DFT (PBEsol) predicts that Ruddlesden-Popper Ba3Hf2O7 (stress-free, space group I4/mmm, the ideal Ruddlesden-Popper cell's axes a ≤ b) (remark: the same calculation in r2SCAN+rVV10 missed its lab check) has a soft-mode share of the a-axis lattice permittivity of 0.51 and a relative weight of the soft mode in the phonon part of the permittivity (E ∥ b) of 0.51.